Calculated properties

compound	symmetry	system	theory	result	measured
Ni4CoTe8	P-3m1	-	r2SCAN	calculated density 7.65 g/cm³; E_hull (compound itself excluded from the hull) 14 meV per atom; cohesive energy (E_coh) 3.39 eV/atom; N(E_F) 0.51 per eV per atom	-
ordered In0.5Ga0.5Sb0.5As0.5	P3m1, trigonal	-	r2SCAN+rVV10	cell volume per atom 28.3 A^3/atom	-
Ba3Th2Ge3	P63/mcm, hexagonal	(11-20) surface	r2SCAN+rVV10	workfunction 2.91 eV	-
Al4Sb2Te2Se	Cmc21	Mg on Al's site	r2SCAN+rVV10, against HSE06's band edges	position of the defect's donor level below E_CBM 1.99 eV; Mg acceptor level above the valence band maximum 0.41 eV; depth of the defect's deepest level from the nearer band edge 0.41 eV	-
ordered ZrSe1.5S1.5	P21/m, monoclinic	-	HSE06	calculated lowest direct bandgap 1.10 eV; calculated band gap with SOC 0.93 eV	-
olivine-type Mg2SiS4	Pnma	-	HSE06	calculated E_g 4.03 eV	-
Nb2O5	Pmmn, orthorhombic	-	G₀W₀@r2SCAN	calculated G0W0 band gap 3.95 eV	Nb2O5 (amorphous): band gap 3.4 eV
FeSi15H14	P1, triclinic	-	r2SCAN	cell volume per atom 14.7 A^3/atom	-
InGa2Te3	C2/m, monoclinic	substitutional Cd impurity at the In site (Cd_In)	r2SCAN+rVV10, against HSE06's band edges	depth of the defect's deepest level from the nearer band edge 0.25 eV; acceptor charge transition level referenced to the VBM 0.25 eV; classical barrier for nonradiative carrier capture 2.29 eV; peak position of the acceptor luminescence band 1.20 eV	-
Gd2UO6	P-3m1, trigonal	-	r2SCAN	cell volume per atom 13.2 A^3/atom	-
Ba7Fe8CrAs16O44	Pm, monoclinic	-	r2SCAN+U	cell volume per atom 16.1 A^3/atom	-
Dy2NiGe6	Cmce	-	r2SCAN	cell volume per atom 18.8 A^3/atom	-